Within r2SCAN+rVV10, Ga2AlN2P [P6_3mc] is found to have a N(E) within ~0.4 eV of E_F of 0.052 states/eV per atom.